First-principles data

Q: What does r²SCAN+rVV10 give for CaCe(AsO4)2 [I-4m2]?
A: The shear modulus is 48 GPa and the Young's modulus is 128 GPa.

Q: What does r2SCAN meta-GGA give for MgZn7O8 [P3m1]?
A: The electronic permittivity is 4.04.

Task: estimate the r²SCAN+rVV10 result for NbFeGe [No. 189].
Answer: largest atomic moment 2.44 μB, magnetisation 0.00 T, size of the spin polarisation at Fermi level 0.00 % and lead of parallel spins over the best other order -134 meV per magnetic atom

Task: estimate the r2SCAN meta-GGA result for AuScS2 [R-3m].
Answer: lattice thermal conductivity in its best direction at 300 K by the Boltzmann equation in r2SCAN 9.56 W/(m K) and share of the lattice thermal conductivity in r2SCAN at 300 K that is left in grains of 50 nm 55.1 %

Task: estimate the AMSET without the carriers' screening of phonons (r²SCAN's bands fitted to HSE06's, with spin-orbit coupling) result for MgZn2Se3 [No. 44].
Answer: share of polar phonons in the pure crystal's scattering of electrons at 900 K 96 %, ratio of the best axis's peak power factor with electrons at 900 K by AMSET to the worst axis's at that doping 1.1, peak power factor with electrons at 900 K by AMSET along the best axis 4.9 μW/(cm K²), conductivity with 10¹⁹ electrons per cm³ at 900 K by AMSET 84 S/cm and mobility with 10¹⁹ electrons per cm³ at 900 K by AMSET 53 cm²/(V s)

Task: estimate the r2SCAN meta-GGA result for CaBi3O7 [No. 62].
Answer: plasma frequency along a 0.26 eV, plasma frequency along b 2.22 eV and plasma frequency along c 1.37 eV

Task: estimate the HSE06 hybrid DFT result for KBiCu2S3 [No. 2].
Answer: calculated least direct gap 1.40 eV

Q: What does r²SCAN+U give for alpha-MnB2O4?
A: The net magnetic moment is 0.0 μB/atom.

Task: estimate the Ziman's formula (on r²SCAN's electron-phonon coupling, with PBEsol's spin-orbit correction) result for K3LiAu8 [No. 160].
Answer: rise of the phonon-limited resistivity with temperature at 300 K in r2SCAN, with any correction for spin-orbit coupling 0.339 % per K

Q: What does r2SCAN meta-GGA give for Ba6ThO8 [No. 225]?
A: The volume is 22 Å³/atom.

Task: estimate the r²SCANh result for forsterite (Mg2SiO4).
Answer: calculated least direct gap 6.62 eV, density 3.25 g/cm³ and energy above competing phases -27 meV/atom
Measurements on Mg2SiO4 (Pnma) find a band gap of 8.7 eV (forsterite, 300 K, normal-incidence specular reflectance) and a density of 3.22 g/cm³ (olivine).

Q: What does r2SCAN meta-GGA give for the CaTi2O4(110) surface [No. 63]?
A: The surface energy is 1.4 J/m2.

Q: What does r2SCAN meta-GGA give for K2GeSi6O15 [Cc]?
A: The density is 2.91 g/cm³, the energy above competing phases is -3 meV/atom and the cohesive energy is 5.97 eV/atom.

Task: estimate the r²SCAN+U result for Ca6AlCr3Si6O24 [No. 15].
Answer: largest atomic moment 2.45 μB, magnetisation 0.08 T and lead of parallel spins over the best other order -1 meV per magnetic atom

Q: What does the Bethe-Salpeter equation for an X-ray absorption spectrum (on r²SCAN's bands) give for LiMoS2 [No. 2] (remark: at one of S's 4 sites)?
A: The cross-section at the first peak of the S K edge by the Bethe-Salpeter equation is 0.30 Mb.

Q: What does DFT (PBEsol) give for BaRhBi2 [No. 63]?
A: The net magnetic moment is 0.0 μB/atom.